Calculated properties

Q: What does Boltzmann equation in r2SCAN give for wulfenite (lead(II) molybdate) (temperature: 300)?
A: The Tr(κ_L)/3 at 300 K from DFT (r2SCAN) and the Boltzmann transport equation is 1.31 W/m-K, the lattice thermal conductivity along the least conductive direction at 300 K (BTE, r2SCAN) is 1.22 W/m-K, the κ_ph anisotropy ratio (max/min, 300 K, r2SCAN-BTE) is 1.10, the mean ratio of phonon line width to phonon frequency at 300 K (DFT-BTE, r2SCAN) is 4.75 % and the r2SCAN BTE coherent share of κ_lat at 300 K is 25.46 %.
Experimentally, it has a thermal conductivity of 1.5 W/(m K) (same along a and c).

Task: estimate the Boltzmann equation in r2SCAN result for NiGe2O6 (P42/mnm) (temperature: 300).
Answer: Tr(κ_L)/3 at 300 K from DFT (r2SCAN) and the Boltzmann transport equation 35.69 W/m-K, lattice thermal conductivity along the least conductive direction at 300 K (BTE, r2SCAN) 31.60 W/m-K, κ_ph anisotropy ratio (max/min, 300 K, r2SCAN-BTE) 1.39, mean ratio of phonon line width to phonon frequency at 300 K (DFT-BTE, r2SCAN) 0.73 % and r2SCAN BTE coherent share of κ_lat at 300 K 1.40 %